{"compound": "C_O + H near the interface of amorphous SiO2 on amorphous InGaZnO4", "system": "2.5 Å into the amorphous InGaZnO4 from interface 2", "method": "HSE", "remark": "one site in one model; includes a wider rearrangement of the stack; an unsure charge correction; the passivant doesn't stay bonded at the defect; not checked against measurements", "binding energy (positive if bound) relative to a free H atom (charge +6 before and after) [eV]": 2.92, "binding energy (positive if bound) relative to a free H atom (Fermi level at the VBM of amorphous InGaZnO4) [eV]": 5.67, "binding energy (positive if bound) relative to a free H atom (Fermi level at mid-gap of amorphous InGaZnO4) [eV]": 4.35}
{"compound": "missing O atom with H added, near the boundary of amorphous Al2O3 on amorphous InGaZnO4", "system": "2.5 Å into the amorphous InGaZnO4 from interface 2", "method": "r²SCAN", "remark": "one site in one model; the defect moves or rebonds away from this site; a lower state of another sort isn't counted; a lower structure may be missing; the passivant doesn't stay bonded at the defect; includes a wider rearrangement of the stack; not checked against measurements", "binding energy (positive if bound) relative to a free H atom (Fermi level at the VBM of amorphous InGaZnO4) [eV]": 4.18, "binding energy (positive if bound) relative to a free H atom (Fermi level at mid-gap of amorphous InGaZnO4) [eV]": 3.43, "binding energy (positive if bound) relative to a free H atom (Fermi level at the CBM of amorphous InGaZnO4) [eV]": 2.67}
{"compound": "H-decorated C_O defect in the near-interface region of a-Al2O3 on bixbyite In2O3(001)", "system": "6.2 Å into the bixbyite In2O3 from interface 1", "method": "HISS", "remark": "one site in one model; a nearby site is lower; a lower state of another sort isn't counted; includes a wider rearrangement of the stack; an unsure charge correction; not checked against measurements", "binding energy (positive if bound) relative to a free H atom (charge +4 before and after) [eV]": 1.81}
{"compound": "V_N–H complex near the HfO2/GaN(0001) interface", "system": "1.5 Å into the GaN from interface 1, the Ga face, (0001), of GaN against HfO2", "method": "HSE", "remark": "one site in one model; the defect moves or rebonds away from this site; includes a wider rearrangement of the stack; the passivant doesn't stay bonded at the defect; its depth differs with its charge; not checked against measurements", "binding energy (positive if bound) relative to a free H atom (charge +3 before and after) [eV]": 1.87, "binding energy (positive if bound) relative to a free H atom (charge +2 before and after) [eV]": 2.53, "binding energy (positive if bound) relative to a free H atom (Fermi level at the VBM of GaN) [eV]": 4.95, "binding energy (positive if bound) relative to a free H atom (Fermi level at mid-gap of GaN) [eV]": 3.35}
{"compound": "an N vacancy with added H near the interface of Si3N4 on the polar faces of GaN", "system": "1.4 Å into the amorphous Si3N4 from interface 2, the N face, (000-1), of GaN against Si3N4", "method": "HSE", "remark": "one site in one model; not checked against measurements", "binding energy (positive if bound) relative to a free H atom (charge 0 before and after) [eV]": 3.63, "binding energy (positive if bound) relative to a free H atom (Fermi level at the CBM of GaN) [eV]": 2.63}
{"compound": "N on O's site with added H near the interface of amorphous HfO2 on amorphous InGaZn4O7", "system": "0.5 Å into the amorphous InGaZn4O7 from interface 1", "method": "r²SCAN", "remark": "one site in one model; its depth differs with its charge; the passivant doesn't stay bonded at the defect; not checked against measurements", "binding energy (positive if bound) relative to a free H atom (charge +2 before and after) [eV]": 4.23}
{"compound": "an O vacancy with added H near the interface of amorphous HfO2 on amorphous Al2O3", "system": "0.1 Å into the amorphous Al2O3 from interface 1", "method": "HISS", "remark": "one site in one model; not checked against measurements", "binding energy (positive if bound) relative to a free H atom (charge 0 before and after) [eV]": 2.94, "binding energy (positive if bound) relative to a free H atom (charge -1 before and after) [eV]": 3.20, "binding energy (positive if bound) relative to a free H atom (Fermi level at the CBM of amorphous HfO2) [eV]": 3.12}
{"compound": "N on Si's site with added H near the interface of pseudomorphic Si0.75Ge0.25 on Si(001)", "system": "7.9 Å into the Si0.75Ge0.25 from interface 1", "method": "HISS", "remark": "one site in one model; not checked against measurements", "binding energy (positive if bound) relative to a free H atom (charge +1 before and after) [eV]": 2.35, "binding energy (positive if bound) relative to a free H atom (charge -1 before and after) [eV]": 2.13}
{"compound": "normal As-As bond with an extra H atom near the Al2O3/GaAs(001) interface with As termination", "system": "1.0 Å into the GaAs from interface 1, the upper As-terminated (001) face of GaAs against Al2O3", "method": "r²SCAN", "remark": "one site in one model; includes a wider rearrangement of the stack; not checked against measurements", "binding energy (positive if bound) relative to a free H atom (Fermi level at the VBM of GaAs) [eV]": 1.73}
{"compound": "aluminum substituting for silicon with added hydrogen close to the interface of SiO2 with the (0001) and (000-1) faces of 4H-SiC", "system": "0.6 Å into the 4H-SiC from interface 1, the Si face, (0001), of 4H-SiC against SiO2", "method": "HISS", "remark": "one site in one model; its depth differs with its charge; not checked against measurements", "binding energy (positive if bound) relative to a free H atom (charge 0 before and after) [eV]": 4.00, "binding energy (positive if bound) relative to a free H atom (Fermi level at the VBM of 4H-SiC) [eV]": 4.00, "binding energy (positive if bound) relative to a free H atom (Fermi level at mid-gap of 4H-SiC) [eV]": 2.59, "binding energy (positive if bound) relative to a free H atom (Fermi level at the CBM of 4H-SiC) [eV]": 0.75}
{"compound": "N_O + H near the interface of amorphous Al2O3 on amorphous InGaZn4O7", "system": "0.3 Å into the amorphous Al2O3 from interface 1", "method": "HISS", "remark": "one site in one model; includes a wider rearrangement of the stack; an unsure charge correction; not checked against measurements", "binding energy (positive if bound) relative to a free H atom (charge +5 before and after) [eV]": 3.68, "binding energy (positive if bound) relative to a free H atom (charge +4 before and after) [eV]": 3.68, "binding energy (positive if bound) relative to a free H atom (Fermi level at the VBM of amorphous InGaZn4O7) [eV]": 5.12}
{"compound": "oxygen vacancy with an added hydrogen atom near the interface of SiO2 deposited on the polar faces of GaN", "system": "5.8 Å into the amorphous SiO2 from interface 1, the Ga face, (0001), of GaN against SiO2", "method": "HISS", "remark": "one site in one model; not checked against measurements", "binding energy (positive if bound) relative to a free H atom (charge 0 before and after) [eV]": 2.40, "binding energy (positive if bound) relative to a free H atom (Fermi level at the CBM of GaN) [eV]": 3.44}